Calculated properties

LDA gives Ca2Co2CSi (space group C2/m) a N(E) within ~0.4 eV of E_F of 0.421 states/eV per atom.
GAM gives Ta3Ga2B2 (space group Immm) a N(E) within ~0.4 eV of E_F of 0.338 states/eV per atom.
HSE06 gives Pt3RhCu2Al6 (space group I4mm) ((001) biaxial strain, ε = +2%) a N(E) within ~0.4 eV of E_F of 0.283 states/eV per atom and an average in-plane normal stress (+ tensile, − compressive) of 4.195 GPa.
HSEsol gives 4Hb-TaS2 (space group P63/mmc) a N(E) within ~0.4 eV of E_F of 0.432 states/eV per atom.